Computed values

Task: estimate the HSE06 hybrid DFT result for B on Si's site near the interface of SiO2 on Si(001) (model 3) (1.8 Å into the Si from interface 1) (remark: one site in one model; shallow levels aren't counted).
Answer: thermodynamically stable charge state across the entire band gap of Si -1 e

Task: estimate the TASK result for a regular Si atom (as a self-trapping site) near the interface of HfO2/SiO2 on Si(001) (2.4 Å into the amorphous SiO2 from interface 1, the upper (001) face of Si against SiO2, at a site bonded to 4 O) (remark: one site in one model; shallow levels aren't counted).
Answer: thermodynamically stable charge state across the entire band gap of Si 0.00 e

Q: What does HSE06 hybrid DFT give for Si on Hf's site near the interface of HfO2 on Si(001) (2.4 Å into the amorphous HfO2 from interface 2, the lower (001) face of Si against HfO2, at a site bonded to 7 O) (remark: one site in one model; shallow levels aren't counted)?
A: The thermodynamically stable charge state across the entire band gap of Si is 0.00 e.

Q: What does TASK give for regular silicon-silicon bond near the interface of Si$_{4}$O$_{5}$N$_{2}$ on Si(001) (0.1 Å into the amorphous Si4O5N2 from interface 2) (remark: one site in one model; shallow levels aren't counted; a lower state of another sort isn't counted)?
A: The thermodynamically stable charge state across the entire band gap of Si is 0.00 e.